We ran DD-PBE0 on HSE06 geometries on a pair made of magnesium on the silicon site and nitrogen on the carbon site (MgSi–NC) in 4H-carborundum (No. 186) (4H polytype, charge +1, spin 1, on the hexagonal site of C and the quasi-cubic site of Si, about Cs symmetry, nucleus: Si with 4 C at 1.87 to 1.90 Å, 1.87 Å from the atom with the most spin, mean of 2 alike) (remark: the isotropic part lacks core polarization) and found that its Si-29 contact hyperfine constant is 10.4 MHz and its silicon-29 dipolar hyperfine coupling constant (A∥ − A_iso)/2 is -0.73 MHz.
We ran HSE06 on C on Si's site next to interstitial K in α-quartz SiO2 (P3221) (charge 0, spin 1/2, about C1 symmetry, nucleus: Si with 4 O at 1.60 to 1.62 Å, 2.86 Å from the atom with the most spin) (remark: the isotropic part lacks core polarization) and found that its Si-29 contact hyperfine constant is -40.6 MHz and its silicon-29 dipolar hyperfine coupling constant (A∥ − A_iso)/2 is -3.22 MHz.